Formula & Case & Theory & Remark & log10 of the site-normalized net reaction rate in s⁻¹ at 150 °C, with competing channels neglected & log10 of the site-normalized net reaction rate in s⁻¹ at 250 °C, with competing channels neglected & log10 of the site-normalized net reaction rate in s⁻¹ at 350 °C, with competing channels neglected \\
\hline
amorphous SiO2 with 4.1 OH per nm² & reaction O-H* + HfCp2Me2 → O-Hf(C5H5)2Me* + CH4 (HfCp2Me2 = bis(cyclopentadienyl)dimethylhafnium) at a full inhibitor layer of trimethoxy(propyl)silane (bound by Si(nPr)(OMe)3 + H* → SiC5H13O2* + CH4O; 2.8 per nm²), 1.45 nm² cell, gas at 10 Pa & transition-state theory on HSE06-D3(BJ)//r2SCAN+rVV10 & not checked against measurements; from a constrained structure, not a true saddle; one patch of a glass that a learned potential made; the final products' energy is unknown; the slab has a lower form; with estimated vibrations & -53.8 & -43.9 & -37.1 \\
non-crystalline HfO$_{2}$ with 6.7 surface OH groups per square nanometer & reaction O-[C3H9Si]* + Hf(OtBu)4 → O-Hf(OtBu)3* + [C3H9Si]OtBu (Hf(OtBu)4 = tetrakis(tert-butoxo)hafnium) at a full inhibitor layer of (dimethylamino)trimethylsilane (bound by SiMe3(NMe2) + H* → SiC3H9* + C2H7N; 2.5 per nm²), 10 Pa gas pressure, 1.19 nm² cell & transition-state theory on r2SCAN+rVV10 & not checked against measurements; crowded by its periodic images; one patch of a glass that a learned potential made; with estimated vibrations & -21.5 & -19.0 & -17.3 \\